{"compound": "monoclinic CrF8H2Na2", "space_group": "C2/m, #12", "method": "r²SCAN+U", "E_f [eV/atom]": -2.54}